| Crystal | Symmetry | System | Functional | ¹⁴N Fermi contact hyperfine constant [MHz] | Axial part b of the ¹⁴N hyperfine interaction (A∥ = a$_{iso}$ + 2b) [MHz] | ¹⁴N nuclear quadrupole coupling constant [MHz] | net unpaired spin inside the atomic Voronoi polyhedron [electrons] |
|---|---|---|---|---|---|---|---|
| wurtzite AlN | P6$_{3}$mc | point defect Ir$_\text{Al}$, charge 0, spin 1, about C3v symmetry, nucleus: N with 3 Al at 1.85 to 1.88 Å and 1 Ir at 2.07 Å, 2.07 Å from the atom with the most spin, mean of 3 alike | PBEsol on HSE06 geometries | 4.74 | -2.32 | 1.97 | 0.190 |